Calculated properties

Crystal, Space group, Case, Method, Result
trigonal C2Ge2Ta3Ti, No. 156, -, r²SCAN, V/N 14 Å^3/atom
2H delafossite cuprous aluminate, -, "(10-10) plane strained biaxially by +1.5%, remaining dimensions unchanged", r²SCAN, calculated E_g (direct) 2.851 eV
monoclinic O9Pb3Ti2Zr, No. 6, -, r²SCAN, V/N 13 Å^3/atom
antimony triselenide (Sb2Se3), -, atomically thin sheet, HSE06@PBE, calculated electronic band gap 1.3 eV